When SbNbCS (Imm2) is calculated with SevenNet-0 (machine-learned potential) (remark: doubtful: it relaxed to a cell whose proportions differ from the given one's by over 8%), the E<sub>f</sub> is -0.1 eV per atom. When Ru<sub>4</sub>CuNi (P-3m1, No. 164) (m/n superlattice, m = 2, n = 2) is calculated with PET-OMat-S (machine-learned potential), the E<sub>f</sub> is 0.2 eV per atom. We ran PBEsol on Pb4GeCSn2 (P3m1) (1 + 1 superlattice) (remark: doubtful: it includes the strain energy of another functional's geometry) and found that its E<sub>f</sub> is 0.7 eV per atom. When HfTiWMoSi4 (Pmm2) (1 + 1 superlattice) is calculated with PET-MAD-S 1.6 (machine-learned potential), the E<sub>f</sub> is -0.3 eV per atom. We ran r2SCAN+D3(BJ) on NbMoS<sub>4</sub> (Cm, No. 8) and found that its E<sub>f</sub> is -1.2 eV per atom. We ran PET-OMAD-S (machine-learned potential) on K<sub>2</sub>SnGeSb<sub>2</sub> (P3m1, No. 156) (m/n superlattice, m = 2, n = 2) and found that its E<sub>f</sub> is -0.3 eV per atom. We ran MACE-MPA-0 (machine-learned potential) on MgSc<sub>2</sub>O<sub>4</sub> (I4/mmm, No. 139) and found that its E<sub>f</sub> is -3.0 eV per atom. We ran PBE on LaCeCl<sub>6</sub> (P-6, No. 174) and found that its E<sub>f</sub> is -2.4 eV per atom. We ran PET-OMAD-S+D3(BJ) (machine-learned potential) on In<sub>4</sub>AlGaN<sub>6</sub> (Pc, No. 7) (m/n superlattice, m = 2, n = 2) and found that its E<sub>f</sub> is -0.3 eV per atom. When HfTaCN (R3m) is calculated with PBE, the E<sub>f</sub> is -1.1 eV per atom. We ran r2SCAN+D3(BJ) on a sheet of Bi2SeTe2 and found that its E<sub>f</sub> is -0.2 eV per atom. When AgNi<sub>2</sub>Sn (Pmm2, No. 25) is calculated with MACE-MPA-0 (machine-learned potential), the E<sub>f</sub> is 0.0 eV per atom. We ran PBE on HgPbO<sub>3</sub> (R-3c, No. 167) and found that its E<sub>f</sub> is -0.6 eV per atom. When CsSnP (P63mc) is calculated with LDA (remark: doubtful: it includes the strain energy of another functional's geometry), the E<sub>f</sub> is -0.4 eV per atom. We ran PBE on tetragonal PbTiO3 (P4mm) and found that its E<sub>f</sub> is -2.3 eV per atom. As measured, it has a formation enthalpy of -1198.7 kJ/mol (macedonite, 298.15 K). We ran r2SCAN on AlInB<sub>2</sub>Sb<sub>4</sub> (P-4m2, No. 115) (m/n superlattice, m = 1, n = 1) and found that its E<sub>f</sub> is 0.3 eV per atom. We ran MS2 on CuGeO<sub>2</sub> (P3m1, No. 156) (remark: doubtful: it includes the strain energy of another functional's geometry) and found that its E<sub>f</sub> is -0.6 eV per atom. When hexagonal InGaO3 (P63/mmc) is calculated with AM05 (remark: doubtful: it includes the strain energy of another functional's geometry), the E<sub>f</sub> is -1.7 eV per atom. We ran PET-OMat-S (machine-learned potential) on Ni2SeS (R3m) (2 + 2 superlattice) and found that its E<sub>f</sub> is -0.3 eV per atom. We ran PBE on IrPtNi<sub>2</sub>GeSi<sub>3</sub> (Pm, No. 6) (m/n superlattice, m = 2, n = 2) (remark: doubtful: it includes the strain energy of another functional's geometry) and found that its E<sub>f</sub> is -0.5 eV per atom. When a 2D sheet of HfSTe is calculated with PBE+D3(BJ), the E<sub>f</sub> is -1.0 eV per atom. We ran revTPSS on NbSiC<sub>2</sub> (P6<sub>3</sub>mc, No. 186) (remark: doubtful: it includes the strain energy of another functional's geometry) and found that its E<sub>f</sub> is 0.1 eV per atom. We ran MACE-MPA-0 (machine-learned potential) on PdPtNi<sub>2</sub>Zn<sub>4</sub> (Pmmm, No. 47) (m/n superlattice, m = 1, n = 1) and found that its E<sub>f</sub> is -0.4 eV per atom. When La<sub>2</sub>ScAlO<sub>6</sub> (P4/mmm, No. 123) (m/n superlattice, m = 2, n = 2) is calculated with r2SCAN, the E<sub>f</sub> is -3.6 eV per atom. We ran SevenNet-l3i5 (machine-learned potential) on NaLiAl<sub>2</sub>S<sub>4</sub> (P3m1, No. 156) (m/n superlattice, m = 3, n = 3) and found that its E<sub>f</sub> is -1.1 eV per atom. When ZrTiTa2Si3Ge (Pm) (1 + 1 superlattice) is calculated with PBE, the E<sub>f</sub> is -0.4 eV per atom. When Cu3PdN (Pm-3m) is calculated with BLYP, the E<sub>f</sub> is 0.0 eV per atom. We ran MACE-MPA-0 (machine-learned potential) on HfSn<sub>3</sub>Se<sub>4</sub>S<sub>4</sub> (R-3m, No. 166) (m/n superlattice, m = 2, n = 2) and found that its E<sub>f</sub> is -0.6 eV per atom. When TiSiGe<sub>2</sub> (P-4m2, No. 115) (m/n superlattice, m = 3, n = 3) is calculated with LDA (remark: doubtful: it includes the strain energy of another functional's geometry), the E<sub>f</sub> is 0.3 eV per atom. When a 2D sheet of B<sub>2</sub>CTe is calculated with LDA, the E<sub>f</sub> is 0.8 eV per atom. We ran PBE on HfV<sub>2</sub>TiSi<sub>8</sub> (Amm2, No. 38) (remark: doubtful: it includes the strain energy of another functional's geometry) and found that its E<sub>f</sub> is -0.4 eV per atom. When W<sub>3</sub>Re (P4<sub>2</sub>/mmc, No. 131) is calculated with optB86b-vdW (remark: doubtful: it includes the strain energy of another functional's geometry), the E<sub>f</sub> is 0.1 eV per atom.